Mg4Ru5P2 in Pbam
functional: r2SCAN
ΔH_f: -0.39 eV per atom

Y2RhIr3Si4 in P-4m2
functional: r2SCAN
first-neighbor distance r(Ir–Si): 2.39 Å
first-neighbor distance r(Rh–Si): 2.39 Å
first-neighbor distance r(Y–Si): 3.11 Å

Mg2Mn3O8 in C2/m
functional: r²SCAN+U
n-type DOS effective mass: 4.8 m_e
effective density of states in the conduction band at 300 K: 2.6e+20 per cm³
energy separation to the next conduction band of the same spin: 0.01 eV
m_h*: 6.1 m_e
density of states effective mass of holes: 10 m_e
effective density of states in the valence band at 300 K: 7.9e+20 per cm³

Cr5Co6Ru in Cmmm
functional: r2SCAN
magnetisation μ_0M: 1.63 T
P(E_F): 67 %

K4I3Cl in Cmmm
functional: r²SCAN+rVV10 shifted to the HSE06 gap
refractive index for 589 nm light polarised parallel to the a-axis: 1.73
index of refraction along b at a wavelength of 589 nm: 1.72
refractive index n_c at 589 nm: 1.72

CaPaUS6 in P-31c
functional: r²SCAN+rVV10
electron occupation of the 3p subshell per sulfur atom: 4.5
band center ε_3p − E_VBM of occupied S states: -1.97 eV

kukharenkoite-(Ce) (Ba2Ce(CO3)3F)
functional: r²SCAN+U
second-order elastic constant C11: 139 GPa
second-order elastic constant C12: 36.0 GPa
second-order elastic constant C13: 48.2 GPa
second-order elastic constant C22: 145 GPa
second-order elastic constant C23: 51.9 GPa
second-order elastic constant C33: 98.8 GPa

Ba6Y3Cu9O20 in P-1
functional: r2SCAN
volume: 13.8 Å3/atom